Computed values

With effective-mass theory with HSE06 parameters and dopant level, we obtain for GaP with 1.2×10¹⁵ cm⁻³ Mg at +0.52% strain (remark: the next with an even envelope) a splitting ΔE to the next level of 29.9 meV.